Computed values

AuIrSr4 (#123) was studied in r2SCAN, where its Ir quadrupolar coupling magnitude equals 19.4 MHz, its highest NQR transition frequency for Ir equals 9.70 MHz, its EFG Vzz (Au) equals -0.68 ×10²¹ V/m², its asymmetry parameter η of the Au EFG tensor equals 0.00, its Au quadrupolar coupling magnitude equals 8.99 MHz and its highest NQR transition frequency for Au equals 4.49 MHz.

Within r2SCAN+rVV10, Cu2MnSSnTe3 (#8) is found to have a root-mean-square displacement of copper atoms along a at 298 K of 0.138 Å, an rms vibrational amplitude of Cu in the b direction at 298 K of 0.135 Å, a root-mean-square displacement of copper along the c axis at 298 K of 0.139 Å, a root-mean-square displacement of manganese atoms along a at 298 K of 0.120 Å, an rms vibrational amplitude of Mn in the b direction at 298 K of 0.132 Å and a root-mean-square displacement of manganese along the c axis at 298 K of 0.126 Å.